DFT results

Ti2SbTe2 (R-3m, No. 166), atomically thin sheet, 3 layers thick by rVV10 -> cleaving energy 0.5 J/m²
1T-TiS2, atomically thin sheet, 3 layers thick by r2SCAN+D3(BJ) -> cleaving energy 0.4 J/m²
C3NH5Br (P-1, No. 2), atomically thin sheet, 2 layers thick by r2SCAN+rVV10 -> cleaving energy 0.3 J/m²
In3Ga3S2Te4 (Cm), sheet, 2 layers by PET-MAD-S 1.6+D3(BJ) (machine-learned potential) -> cleaving energy 0.3 J/m²
InSbSe3 (Cmc2_1, No. 36), atomically thin sheet, 1 monolayer by r2SCAN+D3(BJ) -> cleaving energy 0.3 J/m²
Ca2PbI6 (P-31m), sheet, 3 layers by HSE06+D3 -> cleaving energy 0.1 J/m²
VSn2S5Se (Cm, No. 8), atomically thin sheet, 2 layers thick by rVV10 -> cleaving energy 0.4 J/m²
gallium telluride (GaTe) (R-3m, No. 166), atomically thin sheet, 3 layers thick by rVV10 -> cleaving energy 0.3 J/m²
Hf2Ti2Se5Te3 (Pm), sheet, 1 layer by rVV10 -> cleaving energy 0.4 J/m²
tungsten vanadium sulfide (WVS4) (Pmma, No. 51), atomically thin sheet, 2 layers thick by BEEF-vdW -> cleaving energy 0.3 J/m²
Hf3VS4Se4 (Pm, No. 6), atomically thin sheet, 2 layers thick by rVV10 -> cleaving energy 0.4 J/m²
niobium rhenium selenide (Nb3ReSe8) (Cm, No. 8), atomically thin sheet, 1 monolayer by r2SCAN+D3(BJ) -> cleaving energy 0.4 J/m²